Calculated properties

Formula; Symmetry; System; Functional; Seebeck coefficient (1e+18 cm⁻³ doping, 600 K) [μV/K]; Seebeck coefficient (1e+19 cm⁻³ doping, 600 K) [μV/K]; Seebeck coefficient (1e+20 cm⁻³ doping, 600 K) [μV/K]; Seebeck coefficient (1e+21 cm⁻³ doping, 600 K) [μV/K]
AgPt2S4; P2/m, monoclinic; holes; HSE06 + SOC; 579; 382; 195; 75
Bi2(SeO3)2(SeO4); C2/c, monoclinic; holes; HSE06 + SOC; 749; 551; 353; 160
In4SiS4; Cc; electrons; HSE06 + SOC; -661; -463; -268; -81
α-AuSe; C2/m, monoclinic; electrons; HSE06 + SOC; -23; -23; -26; -43